Simulation summary

formula & symmetry & case & theory & remark & result \\
\hline
gas-phase dissociation Si(OH)3(OMe) → Si(OH)2(OMe) + OH & - & - & ωB97M-V//ωB97X-D3(BJ) & not checked against measurements & BDE at 0 K 5.92 eV \\
electron-attachment-induced fragmentation of vapor-phase SiBr$_2$I into SiBr$_2$⁻ and neutral I & - & - & ωB97M-V//ωB97X-D3(BJ) & not checked against measurements & E$_{th}$ (thermochemical, 0 K) -0.11 eV \\
scandium and tungsten co-doped Hf$_{0.5}$Zr$_{0.5}$O$_2$, monoclinic P21/c polymorph, 6.25% and 3.12% of cation sites respectively & - & zero stress, one Zr$_{15}$Hf$_{14}$Sc$_2$WO$_{64}$ special quasirandom structure (SQS) & LDA & - & average clamped static dielectric constant 19.0; ε$_{min}$^S (static, smallest principal value) 15.4; intermediate principal value of the clamped static dielectric tensor 19.7; largest principal static dielectric constant at fixed strain 21.8 \\
monoclinic (P21/c) Hf0.5Zr0.5O2 with Ti on 6.25% of the cation sites & - & clamped to the polar phase's (111) plane at -1% biaxial strain, in its own lowest orientation, one quasi-random Hf15Zr15Ti2O64 cell & PBEsol & not checked against measurements; the monoclinic phase is strongly distorted & total energy difference with respect to the Pca2_1 ferroelectric film 7.0 meV per formula unit \\
cubic W & Im$\bar{3}$m & freestanding nanowire (growth direction [111], diameter 0.94 nm), 12-atom repeat unit, axial transport at 300 K & r2SCAN & not checked against measurements & G$_{ball}$ (ΔE$_F$ = -0.2 eV) 9.47 G₀; G$_{ball}$ (ΔE$_F$ = -0.1 eV) 11.6 G₀; G$_{ball}$ (ΔE$_F$ = +0.1 eV) 10.2 G₀; G$_{ball}$ (ΔE$_F$ = +0.2 eV) 11.5 G₀ \\
Si(100)-(2×1):H with one H per dimer atom & - & reaction PH2(tBu) → PH(tBu)* + H* (opening one of the surface's Si-Si bonds; PH2(tBu) = (tert-butyl)phosphine), 1.18 nm² supercell & ωB97M-V//r2SCAN+rVV10 & not checked against measurements & reaction energy with the products still adsorbed, referenced to the separated reactants -0.61 eV \\
CH$_3$C_ads → CH$_2$C_ads + H_ads on silicon-terminated NbSi$_2$(10$\bar{1}$2) & - & - & optB88-vdW//rev-vdW-DF2 & not checked against measurements & reaction energy with each species adsorbed separately 0.10 eV \\
reaction Ni(Me-amd)2* + H* → Ni(Me-amd)* + HMe-amd* on Si-terminated NiSi2(111) & - & HMe-amd: N,N'-dimethylacetamidine, Me-amd: N,N'-dimethylacetamidinate & RPBE//rev-vdW-DF2 & this method puts whole depositions too far uphill & reaction energy with each species adsorbed separately -1.11 eV \\
TiF$_4$(ads) + AlI$_3$(ads) → AlFI$_3$(ads) + TiF$_3$(ads) on Al-terminated γ-TiAl(110) & - & - & harmonic transition-state theory on RPBE//rev-vdW-DF2 & may include the slab's own magnetism; a reactant or product has no intact minimum & common logarithm of the rate constant of the back reaction in s⁻¹ per site, at 300 °C and unit coverages -1.0 \\
oxygen vacancy in amorphous In$_2$O$_3$ & - & averaged over 13 O sites, each coordinated by 4 In & HSE06 & a learned potential made the glass; not checked against measurements & minimum single-hop barrier for vacancy migration, q = +2 0.54 eV \\
beta-Si$_3$N$_4$ & - & complex of Si on the N site and H in an interstitial position (Si$_{N}$–H$_{i}$), minimum-energy configuration at every charge state & r2SCAN & not checked against measurements & minimum principal component of the elastic dipole tensor for q = 0 (positive = expansive) 12.6 eV; middle principal value of the elastic dipole tensor P$_{ij}$ at q = 0 (positive = expands the crystal) 28.0 eV; P$_1$ in the 0 charge state (elastic dipole principal values ordered P$_1$ ≥ P$_2$ ≥ P$_3$, positive for dilatation of the crystal) 33.6 eV \\
amorphous ternary oxide containing indium and gallium in a mole ratio of 3 to 1 & - & In atom (neighbours O at 2.07, 2.10, 2.11, 2.19 and 2.23 Å; nearest metal In at 3.22 Å; 2.44 Å from the defect) at interstitial H (charge +1; as a hydroxyl; nearest metals In at 2.4 Å, Ga at 2.6 Å, In at 2.7 Å, In at 2.9 Å and Ga at 3.2 Å) & HSE06 on r2SCAN geometries & such values missed their lab check, which had only other elements; a learned potential made the glass & ¹¹⁵In quadrupolar coupling constant C_Q -106 MHz; electric field gradient asymmetry parameter 0.72 \\
one H substituting for O in amorphous In-Ga-Zn oxide (In:Ga:Zn = 4:2:3) & - & Fermi level at E$_c$, μ referenced to ½E[O$_2$] and ½E[H$_2$] & DD-PBE0 & a learned potential made the glass; not checked against measurements; some of its traps are shallow in r2SCAN, and may ionise in a larger cell & site-to-site variation (standard deviation) of ΔH$_f$ for the defect with charge -1 0.47 eV \\
a-HfO$_2$ (6.7 OH/nm²) & - & surface O atom (bonded to 2 H and Hf; donating 2 H bonds to O; 1.3 Å below the adsorbate-free surface's top heavy atom) beside reacted tBuCOOH (split into C5H9O2 (on Hf) and H (on O)), adsorbed at an areal density of 0.84/nm² & r2SCAN+rVV10 & one small patch, and a learned potential made the glass; other products may be lower & smallest bond length d(O–H) 0.98 Å; length of the longest oxygen–hydrogen bond 1.02 Å; length of the O–Hf bond 2.17 Å; H···O length of the shortest donated hydrogen bond 1.60 Å \\
H-terminated Si(110) except at the reaction site & - & reaction Si2H6(g) → SiH3* + SiH3* (dissociative adsorption) at two bonded surface atoms (bare Ge and bare Ge), 1.25 nm² surface cell & HSE06-D3(BJ)//r2SCAN+rVV10 with a ωB97M-V cluster correction & not checked against measurements & adsorption energy prior to reaction, negative for binding -0.50 eV; energy of reaction, from isolated reactants to product -2.27 eV \\
electron-attachment-induced fragmentation of vapor-phase RuO$_2$Br$_2$ into RuO$_2$Br⁻ and neutral Br & - & - & B2GP-PLYP-D3(BJ)//ωB97X-D3(BJ) & not checked against measurements & E$_{th}$ (thermochemical, 0 K) -0.99 eV \\